Computed values

amorphous In-Ga-Zn oxide (In:Ga:Zn = 2:3:1), O atom (bonded to 2 In and 2 Ga; 3.27 Å from the defect) at an O vacancy (charge 0; the missing O was bonded to 2 In and 2 Ga; nearest metals Ga at 1.6 Å, In at 1.8 Å, In at 2.5 Å, Ga at 2.8 Å and Zn at 2.9 Å)
functional: HSE06 on r2SCAN geometries
remark: such values missed their lab check; a learned potential made the glass
quadrupole coupling C_Q of ¹⁷O: 3.18 MHz

2 H added to a regular As-As bond near the interface of Al2O3 on the As-terminated (001) face of In0.5Ga0.5As, 1.2 Å from interface 2 on the In0.5Ga0.5As side, bottom As-terminated In0.5Ga0.5As(001) surface in contact with Al2O3
functional: DFT (r2SCAN)
remark: one site in one model; shallow levels aren't counted
stable charge across the gap of In0.5Ga0.5As: 0.00 e